Calculated properties

GGA-PBEsol run on SrPdZnSn2 (#129), (100)-oriented surface, 4.5 Å thick film finished: electronic density of states near the Fermi level (within about 0.2 eV) = 0.582 states/eV per atom
LDA run on TaIr, (101) slab, slab thickness ca. 11 Å, Miller indices {210} in the underlying cubic lattice, Co substitution at the outermost Ir positions finished: electronic density of states near the Fermi level (within about 0.2 eV) = 0.983 states/eV per atom
HSE run on YCuSb2 (#129), (100)-oriented surface, 8.5 Å thick film finished: electronic density of states near the Fermi level (within about 0.2 eV) = 0.303 states/eV per atom
vdW-DF2 run on Ir3Si (I4/mcm) finished: electronic density of states near the Fermi level (within about 0.2 eV) = 0.579 states/eV per atom
LDA run on Ag4Zn5Al (P4/mmm), (110) surface, 3.9 Å film (remark: doubtful) finished: electronic density of states near the Fermi level (within about 0.2 eV) = 0.313 states/eV per atom
r2SCAN+SOC run on Rh2In2Sn (#127), (101)-oriented surface, 11.4 Å thick film finished: electronic density of states near the Fermi level (within about 0.2 eV) = 0.481 states/eV per atom
GAM run on UAu2 (#191), (10-10)-oriented surface, 12.4 Å thick film (remark: not the ground state) finished: electronic density of states near the Fermi level (within about 0.2 eV) = 1.635 states/eV per atom, spin polarisation in the vicinity of the Fermi level = 69.36 %, max. atomic spin moment ms = 3.260 μB
r2SCAN+SOC run on SrMgAu2Ga2 (#164), (10-10)-oriented surface, 7.7 Å thick film (remark: doubtful) finished: electronic density of states near the Fermi level (within about 0.2 eV) = 0.525 states/eV per atom